Formula, Symmetry, System, Theory, Remark, ¹³⁹La Fermi contact hyperfine coupling [MHz], Axial component T of the ¹³⁹La A-tensor (A∥ = a_iso + 2T) [MHz]
hexagonal lanthana, P-3m1, "Sc at the La position, charge +1, spin 1/2, about Cs symmetry, nucleus: La with 7 O at 2.30 to 2.74 Å, 2.74 Å from the atom with the most spin", HSE06, the isotropic part lacks core polarization, -13.8, 19.7
HfZrO4 (HZO), Pc, "La at the Zr position adjacent to Y at the Zr position, polar orthorhombic phase, Hf and Zr in alternate (001) planes, charge -1, spin 1/2, about C1 symmetry, nucleus: La with 8 O at 2.29 to 2.94 Å, part of the defect, 2.29 Å from the atom with the most spin", HSE06, this charge is never the stable one; the isotropic part lacks core polarization, 132, 53.2
m-zirconium dioxide, -, "La at the Zr position adjacent to an O vacancy, charge 0, spin 1/2, on the O site with 3 Zr at a mean 2.09 Å, about C1 symmetry, nucleus: La with 7 O at 2.24 to 3.13 Å, part of the defect, 3.38 Å from the atom with the most spin", PBEsol on HSE06 geometries, hardly checked against measurements for such a metal; the isotropic part lacks core polarization, 327, 37.8
monoclinic HfO2, P21/c, "Al on Hf's site next to La on Hf's site, charge -1, spin 1/2, about C1 symmetry, nucleus: La with 8 O at 2.23 to 3.26 Å, part of the defect, 2.47 Å from the atom with the most spin", HSE06, this charge is never the stable one; the isotropic part lacks core polarization, 86.1, 20.5